Computed values

| Compound | Symmetry | Theory | Result |
|---|---|---|---|
| beryllium zinc sulfide BeZnS$_2$ | Pmc2$_1$ | PBEsol+U | volume 16 Å³/atom |
| indium gallium fluoride In$_2$GaF$_5$ | I4mm | r2SCAN+rVV10 | cell length a 5.851 angstrom; unit-cell edge length c 8.837 angstrom; density 4.328 g/cc; mean NN distance 2.017 angstrom; minimum first-shell distance around Ga 1.792 angstrom; longest Ga–neighbour distance in the first coordination sphere 1.868 angstrom |
| Rb2NaLiTe2 | P-4m2 | WC | volume 34 Å³/atom |
| intermetallic CuAgIn$_4$ | P4/mmm | SevenNet-l3i5 (machine-learned potential) | incompressibility 49 GPa |